First-principles data

Sc₅Zr₄N₁₀ (0 1 0) surface (space group #12), outermost layer Sc₅Zr₄N₁₀, subsurface Sc₅Zr₄N₁₀; r2SCAN; outer atoms move out from slab middle (Sc) -0.05 Å; outer atoms move out from slab middle (Zr) -0.10 Å
Ta₆MoPt (0 0 1) surface (space group #139), outermost layer half a plane of MoPt, subsurface 2 Ta; r2SCAN; outer atoms move out from slab middle (Mo) -0.26 Å; outer atoms move out from slab middle (Pt) -0.27 Å
Ca₃Si₈P₁₄ (1 0 0) surface (space group #14), outermost layer P, subsurface P, P and 2 Si; r2SCAN; outer atoms move out from slab middle (P) -0.01 Å
Sr₆YRh(BO₃)₆ (101̄1) surface (space group #148), outermost layer half a plane of YO₂, subsurface B; r2SCAN; outer atoms move out from slab middle (Y) -0.27 Å; outer atoms move out from slab middle (O) 0.33 Å
Te₃SeO₈ (1 0 1) surface (space group #2), outermost layer Te, subsurface O; r²SCAN+rVV10; outer atoms move out from slab middle (Te) -0.46 Å
FeCo₃Ga₂ (1 0 0) surface (space group #123), outermost layer half a plane of FeGa₂, subsurface 3 Co; r2SCAN; outer atoms move out from slab middle (Fe) -0.12 Å; outer atoms move out from slab middle (Ga) -0.15 Å
GdLuO3 (space group Pnma), (110) surface, ending in Gd (out of GdO) over O, O (out of GdO), O, 2 Lu, O, GdO, O, O, GdO and O; r2SCAN; outer atoms move out from slab middle (Gd) -0.36 Å
Ba₂Zr₆O₁₃ (0 1 0) surface (space group #12), outermost layer Ba₂Zr₆O₁₃, subsurface Ba₂Zr₆O₁₃; r2SCAN; outer atoms move out from slab middle (Ba) -0.22 Å
MgGe(PO₄)₂ (1 0 1̄) surface (space group #12), outermost layer O, subsurface 3 O; r2SCAN; outer atoms move out from slab middle (O) 0.41 Å
tetragonal LaBiOS₂ (0 0 1) surface, outermost layer S, subsurface Bi; r²SCAN+rVV10; outer atoms move out from slab middle (S) -0.14 Å
Gd₃YO₆ (145̄0) surface (space group #148), outermost layer O (out of GdO), subsurface O, Gd (out of GdO) and Gd₄Y₂O₈; r2SCAN; outer atoms move out from slab middle (O) -0.06 Å
SnO (1 1 0) surface (space group #64), outermost layer O, subsurface Sn, pattern: 1 of 2 that end so; r²SCAN+rVV10; outer atoms move out from slab middle (O) -0.18 Å